First-principles data

gaseous SiHMe2Cl⁻, doublet, anion of: chlorodimethylsilane | ωB97X-D3(BJ) (remark: the ion is at best metastable) | bond angle ∠(Cl–Si–H) 158 °
gaseous SiHF2Cl⁻, doublet, anion of: chlorodifluorosilane | ωB97X-D3(BJ) (remark: the ion is at best metastable) | bond angle ∠(Cl–Si–H) 92 ° | ∠F–Si–F 96 ° | smallest angle between Si–F and Si–H bonds at the same Si atom 97 ° | largest F–Si–H bond angle 106 °